crystal & space group & case & method & remark & result \\
\hline
tetragonal ordered Ta$_{0.5}$Nb$_{0.5}$Se$_4$ & P422, tetragonal & -0.75% (001) biaxial strain & GGA-PBE & - & density of states N(E) averaged over approximately E$_F$ ± 0.2 eV 0.259 states/eV per atom; strain energy 1.470 meV atom⁻¹; average in-plane normal stress (+ tensile, − compressive) -1.017 GPa \\
tetragonal SnCuPF & P4/mmm, tetragonal & - & r²SCAN & - & density of states N(E) averaged over approximately E$_F$ ± 0.2 eV 0.127 states/eV per atom; Voigt–Reuss–Hill shear modulus 42.09 GPa; E$_{Hill}$ 107.3 GPa; elastic stiffness constant C$_{11}$ 112.1 GPa; elastic stiffness constant C$_{12}$ 37.89 GPa; elastic stiffness constant C$_{13}$ 40.11 GPa \\
orthorhombic SrNiOTe & Cmcm, orthorhombic & pressure: 6 GPa & GGA-PBE & doubtful: the average over energy may be far from the value at the Fermi level itself, and can even change the other way & density of states N(E) averaged over approximately E$_F$ ± 0.2 eV 0.323 states/eV per atom \\
trigonal CV$_2$ & P$\bar{3}$m1, trigonal & - & PW91 & - & density of states N(E) averaged over approximately E$_F$ ± 0.2 eV 0.525 states/eV per atom; Fermi velocity averaged over the Fermi surface 2.154 10⁵ m/s \\
tetragonal MoN & I4/mmm, tetragonal & - & GGA-PBE & - & density of states N(E) averaged over approximately E$_F$ ± 0.2 eV 0.457 states/eV per atom; Fermi velocity averaged over the Fermi surface 4.873 10⁵ m/s \\
monoclinic CoGe & - & +2.4% (001) biaxial strain & r²SCAN & - & density of states N(E) averaged over approximately E$_F$ ± 0.2 eV 0.546 states/eV per atom; strain energy 14.55 meV atom⁻¹; average in-plane normal stress (+ tensile, − compressive) 7.212 GPa \\
rhombohedral ScVC$_2$ & R$\bar{3}$m, rhombohedral & +1.5% biaxial strain in (0001), no Poisson relaxation & LDA & - & density of states N(E) averaged over approximately E$_F$ ± 0.2 eV 0.220 states/eV per atom; Fermi velocity averaged over the Fermi surface 3.928 10⁵ m/s; strain energy 7.931 meV atom⁻¹; average in-plane normal stress (+ tensile, − compressive) 8.416 GPa \\
cubic double perovskite Sr$_2$CrReO$_6$ & - & +1.2% (110) biaxial strain & GGA-PBE & doubtful & density of states N(E) averaged over approximately E$_F$ ± 0.2 eV 0.545 states/eV per atom \\
Janus PtSSe & - & +2.4% biaxial strain in (0001), no Poisson relaxation & PBE+D3(BJ) & doubtful & density of states N(E) averaged over approximately E$_F$ ± 0.2 eV 0.161 states/eV per atom \\
HfZrW2Cr2 & Imm2 & +0.8% uniaxial strain along [010] & GGA-PBEsol & - & density of states N(E) averaged over approximately E$_F$ ± 0.2 eV 0.537 states/eV per atom; strain energy 0.793 meV atom⁻¹; uniaxial tensile stress (negative in compression) 1.995 GPa \\
TiSeTe & - & sheet & r²SCAN & - & density of states N(E) averaged over approximately E$_F$ ± 0.2 eV 0.382 states/eV per atom \\
orthorhombic TiTaAl$_2$ & Pmmm, orthorhombic & pressure: 3 GPa & r²SCAN & - & density of states N(E) averaged over approximately E$_F$ ± 0.2 eV 0.546 states/eV per atom \\